Si$_2$TeSe$_3$ (Cm)
functional: r2SCAN+rVV10 and r2SCAN
dimensionless Fröhlich coupling strength for electrons: 0.446
binding energy of the electron polaron: 22 meV
electron polaron effective mass: 0.65 m₀
Fröhlich electron-phonon coupling parameter for holes: 0.632
E$_{bind}$ of the hole polaron: 30 meV
polaron mass for holes: 1.5 m₀

BaGeS2 (P21/c), electrons
functional: r2SCAN with spin–orbit coupling
Seebeck coefficient (1e+18 cm⁻³ doping, 600 K): -655 uV/K
Seebeck coefficient (1e+19 cm⁻³ doping, 600 K): -457 uV/K
Seebeck coefficient (1e+20 cm⁻³ doping, 600 K): -266 uV/K
Seebeck coefficient (1e+21 cm⁻³ doping, 600 K): -110 uV/K

C16H10CdCl2N10S2 (P-1)
functional: r2SCAN and r2SCAN+rVV10
highest longitudinal-optic (LO) polar mode frequency: 3275 cm-1

NASICON-type PbTi$_4$(PO$_4$)$_6$, holes in the valence band
functional: r2SCAN with spin–orbit coupling
remark: The holes are so heavy that they may hop rather than move in bands, which the calculation assumes
(PF/τ)_max (300 K): 4.8 ×10¹⁰ W/(m K² s)
(PF/τ)_max (600 K): 5.1 ×10¹⁰ W/(m K² s)
(PF/τ)_max (900 K): 5.2 ×10¹⁰ W/(m K² s)